Computed values

With r2SCAN, we obtain for SrY11Zn2Se10 (P4/nmm) an E_surf for the lowest-energy termination of the most easily formed face of 0.48 J/m^2 and a WF of the most easily formed facet in its most stable termination of 1.60 eV. Calculations on KCa2Ta3O10 (P21/m) with r2SCAN yield an E_surf for the lowest-energy termination of the most easily formed face of 0.31 J/m^2. With r2SCAN, we obtain for BaSc8Sn2Te8 (Pmma) an E_surf for the lowest-energy termination of the most easily formed face of 0.42 J/m^2 and a WF of the most easily formed facet in its most stable termination of 1.26 eV. With r2SCAN, we obtain for Ba3Zr3O8 (P4/mmm) an E_surf for the lowest-energy termination of the most easily formed face of 0.40 J/m^2. Calculations on TiTa11WSi3B14 (Pmmn) with r2SCAN yield an E_surf for the lowest-energy termination of the most easily formed face of 2.44 J/m^2, a WF of the most easily formed facet in its most stable termination of 5.07 eV and a silicon share of the lowest-energy facet viewed down the surface normal of 88 %. With PBEsol, we obtain for BaSc5Ru4 (P4/nmm) an E_surf for the lowest-energy termination of the most easily formed face of 0.33 J/m^2 and a WF of the most easily formed facet in its most stable termination of 2.46 eV. Calculations on Fe7Rh2Al (P4/mmm) (element: Rh) with r2SCAN yield an E_surf for the lowest-energy termination of the most easily formed face of 2.38 J/m^2, a WF of the most easily formed facet in its most stable termination of 4.81 eV and a rhodium share of the lowest-energy facet viewed down the surface normal of 20 %. Calculations on Mn4AlB5 (Cmcm) with r2SCAN yield an E_surf for the lowest-energy termination of the most easily formed face of 1.17 J/m^2, a WF of the most easily formed facet in its most stable termination of 4.21 eV and an aluminum share of the lowest-energy facet viewed down the surface normal of 88 %. With r2SCAN, we obtain for Ac6AsS5 (P-3m1) an E_surf for the lowest-energy termination of the most easily formed face of 0.64 J/m^2 and a WF of the most easily formed facet in its most stable termination of 1.85 eV. With r2SCAN, we obtain for SrYSc4Ga2Si2S2 (Pmmn) an E_surf for the lowest-energy termination of the most easily formed face of 0.40 J/m^2 and a WF of the most easily formed facet in its most stable termination of 1.48 eV. Calculations on RbY18Au38 (P4/mmm) with r2SCAN yield an E_surf for the lowest-energy termination of the most easily formed face of 0.13 J/m^2 and a WF of the most easily formed facet in its most stable termination of 1.41 eV. Calculations on CsBaMnCrN4 (Pbcm) with r2SCAN yield an E_surf for the lowest-energy termination of the most easily formed face of 0.14 J/m^2 and a WF of the most easily formed facet in its most stable termination of 0.98 eV.